Calculated properties

Compound & Symmetry & System & Theory & Result \\
\hline
wolframite-type NiMoO4 & P2/c & (111) surface, ending in O over O and O & r2SCAN+U & magnetic moment within the atomic spheres of the uppermost Ni atoms 1.64 Bohr magnetons \\
manganese metal(100) surface & I$\bar{4}$3m, cubic & 2 Mn termination above 2 Mn and 4 Mn & r²SCAN & magnetic moment within the atomic spheres of the uppermost Mn atoms 4.10 Bohr magnetons \\
Cu$_{2}$SrO$_{3}$(110) surface & Cmmm, orthorhombic & a half layer of Sr termination above O & r²SCAN & magnetic moment within the atomic spheres of the uppermost Cu atoms 0.35 Bohr magnetons \\
CaNbF6 & C2/m & (100) surface, ending in F over CaNbF4 & r²SCAN & magnetic moment within the atomic spheres of the uppermost Nb atoms 0.44 Bohr magnetons \\
orthorhombic perovskite sodium nickel fluoride(001) surface & - & 2 F termination above F & r2SCAN+U & magnetic moment within the atomic spheres of the uppermost Ni atoms 1.69 Bohr magnetons \\
Fe2Pd3Au & P4/mmm & (100) surface, ending in half a plane of Fe2Au over 3 Pd & r²SCAN & magnetic moment within the atomic spheres of the uppermost Fe atoms 3.28 Bohr magnetons; magnetic moment within the atomic spheres of the uppermost Pd atoms 0.31 Bohr magnetons \\
cerium mononitride(100) surface & Fm$\bar{3}$m, cubic & CeN termination above CeN & r²SCAN & magnetic moment within the atomic spheres of the uppermost Ce atoms 0.78 Bohr magnetons \\
Sr2MoO4 & Pbca & (010) surface, ending in O over Sr & r2SCAN+U & magnetic moment within the atomic spheres of the uppermost Mo atoms 1.02 Bohr magnetons \\
HgEu(100) surface & Pm$\bar{3}$m, cubic & a half layer of Hg termination above Eu & r²SCAN & magnetic moment within the atomic spheres of the uppermost Eu atoms 6.94 Bohr magnetons \\
perovskite CrTlO$_{3}$(121) surface & - & O termination above 2 O & r2SCAN+U & magnetic moment within the atomic spheres of the uppermost Cr atoms 2.29 Bohr magnetons \\
V$_{6}$Cu$_{2}$O$_{15}$(011) surface & P$\bar{1}$, triclinic & 2 O termination above 2 Cu & r²SCAN & magnetic moment within the atomic spheres of the uppermost V atoms 0.08 Bohr magnetons \\
Heusler Ni2MnSn & Fm-3m & (111) surface, ending in half a plane of Mn over Ni & r²SCAN & magnetic moment within the atomic spheres of the uppermost Mn atoms 4.01 Bohr magnetons \\
antiperovskite manganese nickel nitride(110) surface & Pm$\bar{3}$m, cubic & a half layer of Mn termination above MnNiN & r²SCAN & magnetic moment within the atomic spheres of the uppermost Mn atoms 3.77 Bohr magnetons; magnetic moment within the atomic spheres of the uppermost Ni atoms 0.27 Bohr magnetons \\
Zr3TiBi2 & Immm & (101) surface, ending in half a plane of Ti over Zr & r²SCAN & magnetic moment within the atomic spheres of the uppermost Ti atoms 1.25 Bohr magnetons \\
SnGdO(101) surface & P4/nmm, tetragonal & Sn termination above O & r²SCAN & magnetic moment within the atomic spheres of the uppermost Gd atoms 6.83 Bohr magnetons \\
BaMnO(BO3) & Pnma & (100) surface, ending in half a plane of O over B & r2SCAN+U & magnetic moment within the atomic spheres of the uppermost Mn atoms 3.22 Bohr magnetons \\
nickel(II) orthosilicate(110) surface & Pnma, orthorhombic & a half layer of Ni termination above 2 O, SiO, O, Ni, a half layer of Ni and Ni & r2SCAN+U & magnetic moment within the atomic spheres of the uppermost Ni atoms 1.52 Bohr magnetons \\
Yb$_{3}$CeS$_{6}$(10$\bar{3}$) surface & P2$_{1}$/m, monoclinic & S termination above 2 S & r2SCAN+rVV10 & magnetic moment within the atomic spheres of the uppermost Yb atoms 0.62 Bohr magnetons; magnetic moment within the atomic spheres of the uppermost Ce atoms 0.09 Bohr magnetons \\
chromous chloride(010) surface & Pnnm, orthorhombic & Cl termination above Cr & r2SCAN+U & magnetic moment within the atomic spheres of the uppermost Cr atoms 3.42 Bohr magnetons \\
MnNaCs$_{2}$F$_{6}$(100) surface & C2/m, monoclinic & Cs termination above F and Cs & r2SCAN+U & magnetic moment within the atomic spheres of the uppermost Mn atoms 3.30 Bohr magnetons \\
Cu$_{5}$Na$_{2}$Si$_{4}$O$_{14}$(122) surface & P$\bar{1}$, triclinic & O (out of SiO) termination above O, Si, Si (out of SiO) and O & r²SCAN & magnetic moment within the atomic spheres of the uppermost Cu atoms 0.62 Bohr magnetons \\
AgNiC$_{2}$O$_{6}$(110) surface & C2/c, monoclinic & a half layer of O termination above a half layer of O and C & r2SCAN+U & magnetic moment within the atomic spheres of the uppermost Ag atoms 0.28 Bohr magnetons; magnetic moment within the atomic spheres of the uppermost Ni atoms 1.71 Bohr magnetons \\
CuBaP$_{2}$O$_{7}$(010) surface & P$\bar{1}$, triclinic & 2 O termination above Cu & r²SCAN & magnetic moment within the atomic spheres of the uppermost Cu atoms 0.70 Bohr magnetons \\
CrAuTe$_{4}$(100) surface & P2/m, monoclinic & Te termination above Te and AuCr & r2SCAN+rVV10 & magnetic moment within the atomic spheres of the uppermost Cr atoms 3.05 Bohr magnetons \\